DFT results

Ti2W10Re3Mn (R-3m, #166), double counting: fixed, bands: pbesol, kelvin: 600
functional: PBEsol+DMFT at 600 K with a fixed double counting, paramagnetic
DMFT-calculated electronic gap of the paramagnet: 0.0 eV
mass enhancement m*/m from DFT+DMFT: 1.25
DMFT electronic specific heat coefficient per formula unit: 32.6 mJ/(mol K²)
max. long-lived local moment mz (DMFT, PM phase): 0.93 μ_B
max. local √⟨m_z²⟩ (DMFT): 2.23 μ_B

Cr4MnAl2 (I4/mmm, #139), double counting: fixed, bands: r2scan, kelvin: 600
functional: r²SCAN+DMFT at 600 K with a fixed double counting, paramagnetic
DMFT-calculated electronic gap of the paramagnet: 0.0 eV
max. long-lived local moment mz (DMFT, PM phase): 1.58 μ_B
max. local √⟨m_z²⟩ (DMFT): 2.56 μ_B

FeCoAl2 (I4/mmm, #139), double counting: fixed, bands: r2scan, kelvin: 600
functional: r²SCAN+DMFT at 600 K with a fixed double counting, paramagnetic
DMFT-calculated electronic gap of the paramagnet: 0.0 eV
max. long-lived local moment mz (DMFT, PM phase): 0.48 μ_B
max. local √⟨m_z²⟩ (DMFT): 1.64 μ_B

LiNiN (Pmc21, #26), double counting: fixed, bands: r2scan, kelvin: 600
functional: r²SCAN+DMFT at 600 K with a fixed double counting, paramagnetic
DMFT-calculated electronic gap of the paramagnet: 0.0 eV
mass enhancement m*/m from DFT+DMFT: 1.33
DMFT electronic specific heat coefficient per formula unit: 3.1 mJ/(mol K²)
max. long-lived local moment mz (DMFT, PM phase): 0.11 μ_B
max. local √⟨m_z²⟩ (DMFT): 1.13 μ_B

Ni8Sn (I4/mmm, #139), double counting: fixed, bands: pbesol, kelvin: 600
functional: PBEsol+DMFT at 600 K with a fixed double counting, paramagnetic
DMFT-calculated electronic gap of the paramagnet: 0.0 eV
mass enhancement m*/m from DFT+DMFT: 1.90
DMFT electronic specific heat coefficient per formula unit: 76.9 mJ/(mol K²)
max. long-lived local moment mz (DMFT, PM phase): 0.20 μ_B
max. local √⟨m_z²⟩ (DMFT): 1.02 μ_B

V6InGa (P4/mmm, #123), double counting: fixed, bands: pbesol, kelvin: 600
functional: PBEsol+DMFT at 600 K with a fixed double counting, paramagnetic
DMFT-calculated electronic gap of the paramagnet: 0.0 eV
mass enhancement m*/m from DFT+DMFT: 1.51
DMFT electronic specific heat coefficient per formula unit: 23.1 mJ/(mol K²)
max. long-lived local moment mz (DMFT, PM phase): 0.54 μ_B
max. local √⟨m_z²⟩ (DMFT): 2.06 μ_B

NbV4CrAu2 (P-4m2, #115), double counting: fixed, bands: r2scan, kelvin: 600
functional: r²SCAN+DMFT at 600 K with a fixed double counting, paramagnetic
DMFT-calculated electronic gap of the paramagnet: 0.0 eV
max. long-lived local moment mz (DMFT, PM phase): 1.16 μ_B
max. local √⟨m_z²⟩ (DMFT): 2.32 μ_B

molybdenum iron boride (Mo2FeB2) (P4/mbm, #127), double counting: fixed, kelvin: 600
functional: PBEsol+DMFT at 600 K with a fixed double counting, paramagnetic
DMFT-calculated electronic gap of the paramagnet: 0.0 eV
DMFT local moment m_loc on long timescales: 1.60 μ_B
instantaneous local moment from dynamical mean-field theory: 2.22 μ_B

Nb2N3 (Pnma)
functional: r²SCAN+DMFT at 600 K with a fixed double counting, paramagnetic
DMFT-calculated electronic gap of the paramagnet: 0.0 eV
mass enhancement m*/m from DFT+DMFT: 1.06
max. local √⟨m_z²⟩ (DMFT): 1.51 μ_B
max. long-lived local moment mz (DMFT, PM phase): 0.04 μ_B

Sc3Ti12MnC16 (Im-3m, #229), double counting: fixed, bands: r2scan, kelvin: 600
functional: r²SCAN+DMFT at 600 K with a fixed double counting, paramagnetic
DMFT-calculated electronic gap of the paramagnet: 0.0 eV
max. long-lived local moment mz (DMFT, PM phase): 1.88 μ_B
max. local √⟨m_z²⟩ (DMFT): 2.52 μ_B

FeNiB (Fmmm, #69), double counting: fixed, bands: r2scan, kelvin: 600
functional: r²SCAN+DMFT at 600 K with a fixed double counting, paramagnetic
DMFT-calculated electronic gap of the paramagnet: 0.0 eV

FePtBe2 (I4/mmm), double counting: fixed, bands: pbesol, kelvin: 600
functional: PBEsol+DMFT at 600 K with a fixed double counting, paramagnetic
DMFT-calculated electronic gap of the paramagnet: 0.0 eV
mass enhancement m*/m from DFT+DMFT: 2.70
DMFT electronic specific heat coefficient per formula unit: 31.5 mJ/(mol K²)
max. long-lived local moment mz (DMFT, PM phase): 1.40 μ_B
max. local √⟨m_z²⟩ (DMFT): 2.01 μ_B

KCuFeO2F2 (P4/nmm, #129), double counting: following, kelvin: 600
functional: PBEsol+DMFT at 600 K, paramagnetic
DMFT-calculated electronic gap of the paramagnet: 2.0 eV
max. long-lived local moment mz (DMFT, PM phase): 4.78 μ_B
max. local √⟨m_z²⟩ (DMFT): 4.80 μ_B

TiMnH (P4/mmm, #123), double counting: fixed, bands: r2scan, kelvin: 600
functional: r²SCAN+DMFT at 600 K with a fixed double counting, paramagnetic
DMFT-calculated electronic gap of the paramagnet: 0.0 eV
max. local √⟨m_z²⟩ (DMFT): 2.53 μ_B

Ti5Te6 (C2/m, #12)
functional: r²SCAN+DMFT at 600 K with a fixed double counting, paramagnetic
DMFT-calculated electronic gap of the paramagnet: 0.0 eV
max. local √⟨m_z²⟩ (DMFT): 1.77 μ_B
max. long-lived local moment mz (DMFT, PM phase): 0.74 μ_B

NiAlO2 (P21/m), u: 11.0, double counting: following, bands: r2scan, kelvin: 600
functional: r²SCAN+DMFT at 600 K with U = 11 eV, paramagnetic
DMFT-calculated electronic gap of the paramagnet: 0.0 eV
max. long-lived local moment mz (DMFT, PM phase): 0.62 μ_B
max. local √⟨m_z²⟩ (DMFT): 1.01 μ_B

Co6BeSi12 (Cm, #8)
functional: r²SCAN+DMFT at 600 K with a fixed double counting, paramagnetic
DMFT-calculated electronic gap of the paramagnet: 0.0 eV
mass enhancement m*/m from DFT+DMFT: 1.19
DMFT electronic specific heat coefficient per formula unit: 14.3 mJ/(mol K²)
max. local √⟨m_z²⟩ (DMFT): 1.29 μ_B
max. long-lived local moment mz (DMFT, PM phase): 0.18 μ_B

Cr3Al2C (P4132, #213), double counting: fixed, bands: r2scan, kelvin: 600
functional: r²SCAN+DMFT at 600 K with a fixed double counting, paramagnetic
DMFT-calculated electronic gap of the paramagnet: 0.0 eV
max. long-lived local moment mz (DMFT, PM phase): 0.90 μ_B
max. local √⟨m_z²⟩ (DMFT): 2.15 μ_B

NiPd3Se (P21, #4), double counting: fixed, bands: pbesol, kelvin: 600
functional: PBEsol+DMFT at 600 K with a fixed double counting, paramagnetic
DMFT-calculated electronic gap of the paramagnet: 0.0 eV
mass enhancement m*/m from DFT+DMFT: 1.92
DMFT electronic specific heat coefficient per formula unit: 14.2 mJ/(mol K²)
max. long-lived local moment mz (DMFT, PM phase): 0.44 μ_B
max. local √⟨m_z²⟩ (DMFT): 1.03 μ_B

LaFeSiH (P4/nmm), double counting: fixed, bands: pbesol, kelvin: 600
functional: PBEsol+DMFT at 600 K with a fixed double counting, paramagnetic
DMFT-calculated electronic gap of the paramagnet: 0.0 eV
mass enhancement m*/m from DFT+DMFT: 2.00
DMFT electronic specific heat coefficient per formula unit: 16.2 mJ/(mol K²)
max. long-lived local moment mz (DMFT, PM phase): 1.00 μ_B
max. local √⟨m_z²⟩ (DMFT): 1.98 μ_B
experimental value: LaFeSiH (ZrCuSiAs type, P4/nmm): band gap 0 eV (a metal, no gap)

Lu2Fe3CoSi4 (P4/nmm, #129), double counting: fixed, bands: r2scan, kelvin: 600
functional: r²SCAN+DMFT at 600 K with a fixed double counting, paramagnetic
DMFT-calculated electronic gap of the paramagnet: 0.0 eV
max. long-lived local moment mz (DMFT, PM phase): 1.06 μ_B
max. local √⟨m_z²⟩ (DMFT): 1.97 μ_B

Li2VMo3N6 (Cm, #8), double counting: following, bands: r2scan, kelvin: 600
functional: r²SCAN+DMFT at 600 K, paramagnetic
DMFT-calculated electronic gap of the paramagnet: 0.0 eV
max. long-lived local moment mz (DMFT, PM phase): 0.90 μ_B
max. local √⟨m_z²⟩ (DMFT): 1.71 μ_B

Ti3OsIr (C2/m)
functional: r²SCAN+DMFT at 600 K with a fixed double counting, paramagnetic
DMFT-calculated electronic gap of the paramagnet: 0.0 eV
mass enhancement m*/m from DFT+DMFT: 1.29
DMFT electronic specific heat coefficient per formula unit: 12.4 mJ/(mol K²)
max. local √⟨m_z²⟩ (DMFT): 1.71 μ_B
max. long-lived local moment mz (DMFT, PM phase): 0.55 μ_B

La3Pd7Ge4 (C2/m, #12)
functional: PBEsol+DMFT at 600 K with a fixed double counting, paramagnetic
DMFT-calculated electronic gap of the paramagnet: 0.0 eV
mass enhancement m*/m from DFT+DMFT: 1.02
DMFT electronic specific heat coefficient per formula unit: 18.6 mJ/(mol K²)
max. local √⟨m_z²⟩ (DMFT): 0.75 μ_B
max. long-lived local moment mz (DMFT, PM phase): 0.03 μ_B